Relaxed structures from a DFT study of these cases:
- bulk polar (Pca21) Hf0.5Zr0.5O2; ordered alloy, stress-free
- bulk rock-salt TiN; stress-free
- a shorted capacitor of polar (Pca21) Hf0.5Zr0.5O2 (001) between Ti-ended TiN(111) electrodes; 8 cation planes thick, ordered alloy, rock-salt TiN strained to fit the film, abrupt single-domain model

They can include metastable forms, forms that only their symmetry keeps from distorting, and reference structures, such as a clean host or a free molecule. Many lattices were held, and may come from another functional. Learned potentials proposed many of the starting structures, and made any amorphous part.

A periodic stack of film and electrode (24 Hf, 30 N, 97 O, 40 Ti and 24 Zr atoms), relaxed in r2SCAN+rVV10 with its third lattice vector free:
215
Lattice="5.2453 0 0 0.0046 15.1053 0 0.8509 -8.0427 29.9348" pbc="T T T"
Zr 2.558 12.245 0.086
O 3.519 5.727 0.735
O 0.842 11.261 0.716
O 3.48 0.582 0.781
O 0.853 1.294 0.766
O 0.885 6.301 0.767
O 3.494 10.646 0.783
O 4.09 3.251 1.039
O 1.47 3.692 1.051
O 4.117 13.321 1.124
O 1.442 13.739 1.055
O 4.112 8.321 1.241
O 1.46 8.691 1.151
Hf 0.198 2.309 2.421
Zr 2.821 4.671 2.405
Hf 0.198 12.314 2.419
Zr 2.816 -0.379 2.462
Hf 0.241 7.331 2.469
Zr 2.838 9.642 2.495
O 4.566 0.656 3.231
O 1.926 1.286 3.207
O 4.593 5.667 3.215
O 1.973 6.328 3.233
O 1.976 11.382 3.16
O 4.587 10.702 3.27
O 3.864 3.302 3.655
O 1.232 3.66 3.667
O 1.257 8.696 3.738
O 3.875 13.363 3.694
O 1.217 13.707 3.669
O 3.904 8.31 3.761
Hf 5.123 -0.401 4.965
Zr 2.506 2.282 4.964
Hf 5.126 4.64 4.96
Zr 2.513 7.314 5.019
Hf 5.125 9.663 5.016
Zr 2.51 12.347 4.97
O 3.376 0.586 5.702
O 0.752 1.266 5.731
O 3.387 5.622 5.717
O 3.374 10.655 5.723
O 0.761 11.341 5.741
O 0.749 6.305 5.754
O 1.446 -1.388 6.229
O 4.093 3.264 6.218
O 1.447 3.647 6.22
O 4.095 13.335 6.244
O 4.085 8.304 6.288
O 1.444 8.684 6.277
Zr 2.831 -0.396 7.504
Hf 5.455 2.288 7.498
Zr 2.827 4.633 7.504
Hf 0.221 7.333 7.528
Zr 2.836 9.69 7.536
Hf 0.223 12.371 7.512
O 1.964 1.304 8.219
O 1.973 11.388 8.244
O 4.577 0.617 8.263
O 4.583 5.663 8.263
O 1.963 6.335 8.26
O 4.604 10.688 8.267
O 3.896 -1.758 8.791
O 1.251 -1.368 8.783
O 3.891 3.28 8.752
O 1.249 3.658 8.757
O 3.904 8.322 8.81
O 1.261 8.695 8.81
Zr 2.514 2.254 10.037
Hf 5.139 4.64 10.013
Hf 5.102 -0.407 10.054
Zr 2.519 7.329 10.057
Hf 5.132 9.67 10.055
Zr 2.505 12.377 10.063
O 0.718 1.293 10.734
O 3.392 0.604 10.831
O 3.406 5.652 10.778
O 0.778 6.297 10.839
O 3.393 10.668 10.791
O 0.765 11.343 10.78
O 1.42 -1.378 11.323
O 4.086 3.295 11.251
O 1.446 3.655 11.286
O 1.468 8.686 11.347
O 4.063 -1.761 11.351
O 4.113 8.307 11.35
Hf 5.441 2.317 12.516
Zr 2.84 4.645 12.543
Hf 5.462 -2.757 12.564
Hf 5.512 7.344 12.596
Zr 2.879 9.681 12.6
Zr 2.805 -0.437 12.687
O 1.898 1.321 13.147
O 1.982 11.367 13.327
O 4.6 5.688 13.374
O 1.969 6.307 13.405
O 4.638 10.636 13.354
O 4.482 0.753 13.517
O 3.938 3.304 13.733
O 1.17 -1.376 13.827
O 1.314 3.623 13.819
O 3.967 -1.893 13.868
O 3.987 8.274 13.899
O 1.362 8.706 13.901
Zr 2.587 2.078 14.951
Hf 5.19 4.589 15.041
Zr 2.431 -2.628 15.103
Hf 5.135 9.624 15.132
Hf 4.833 -0.426 15.165
Zr 2.539 7.341 15.178
O 3.817 -4.119 16.022
O 0.99 0.973 15.962
O 1.171 -4.095 16.07
O 3.911 3.455 16.137
O 1.252 5.897 16.083
O 3.889 5.973 16.114
O 0.986 -1.625 16.322
O 1.304 3.365 16.341
O 1.225 8.472 16.429
O 3.896 8.482 16.419
O 3.756 0.991 16.455
O 3.716 -1.654 16.574
Zr 2.245 -0.229 17.227
Hf 5.108 -3.067 17.413
Hf 5.134 2.348 17.426
Zr 2.589 4.693 17.418
Hf 5.22 7.064 17.381
Zr 2.572 9.791 17.542
O 0.771 -4.665 18.655
O 3.431 -3.422 18.684
O 0.86 1 18.686
O 3.415 2.675 18.665
O 0.731 -1.845 18.862
O 3.335 -0.342 18.944
Ti 4.245 4.226 19.92
Ti 4.262 -4.878 20.008
Ti 1.704 2.697 19.98
Ti 1.602 5.768 19.97
Ti 4.195 7.239 20.046
Ti 1.556 8.806 20.035
Ti 1.64 -3.366 20.074
Ti 4.217 -1.843 20.121
Ti 1.58 -0.333 20.138
Ti 4.213 1.174 20.07
N 5.144 2.695 21.103
N 2.497 4.226 21.096
N 5.107 5.741 21.077
N 2.444 7.261 21.094
N 2.495 -4.851 21.192
N 5.121 -3.358 21.174
N 2.473 -1.846 21.211
N 5.08 -0.336 21.21
N 2.479 1.188 21.172
N 5.073 8.748 21.152
Ti 3.361 2.715 22.292
Ti 0.728 4.231 22.259
Ti 3.36 5.72 22.289
Ti 0.73 7.238 22.306
Ti 3.338 8.745 22.337
Ti 0.708 -4.848 22.375
Ti 3.373 -3.342 22.396
Ti 0.755 -1.853 22.383
Ti 3.36 -0.32 22.371
Ti 0.754 1.186 22.372
N 4.243 4.222 23.515
N 1.606 5.734 23.536
N 4.227 -4.858 23.611
N 1.61 -3.349 23.62
N 4.235 -1.837 23.625
N 1.612 -0.314 23.631
N 4.246 1.192 23.593
N 1.614 2.699 23.556
N 4.221 7.246 23.558
N 1.595 8.75 23.578
Ti 5.05 2.785 24.747
Ti 5.115 -6.358 24.814
Ti 2.484 -4.866 24.847
Ti 5.107 -0.407 24.805
Ti 2.591 1.194 24.8
Ti 2.485 4.199 24.754
Ti 5.08 5.74 24.774
Ti 2.474 7.247 24.798
Ti 5.095 -3.352 24.892
Ti 2.478 -1.814 24.879
N 3.384 2.709 25.94
N 0.762 4.238 25.92
N 3.361 5.708 25.948
N 3.325 -6.369 26.03
N 5.985 -4.861 26.042
N 3.343 -0.308 26.042
O 5.964 1.196 26.033
N 5.946 7.248 25.997
N 3.394 -3.342 26.106
N 0.743 -1.849 26.053
Ti 4.276 4.181 27.02
Ti 1.63 5.743 27.035
Ti 1.651 -3.354 27.108
Ti 1.677 2.78 27.061
Ti 4.156 7.227 27.119
Ti 1.511 -6.362 27.198
Ti 4.264 -4.913 27.157
Ti 4.286 -1.722 27.187
Ti 4.057 1.197 27.22
Ti 1.519 -0.394 27.302
O 2.545 4.241 28.212
O 5.153 2.732 28.251
O 5.086 5.696 28.33
O 5.043 -6.55 28.438
O 2.365 1.27 28.418
O 2.326 7.182 28.4
N 5.065 -0.142 28.499
Zr 3.419 -5.832 29.835
Hf 5.955 1.523 29.798
Hf 6.04 -3.309 29.917
Zr 3.439 -0.723 29.882
Hf 5.994 6.793 29.869
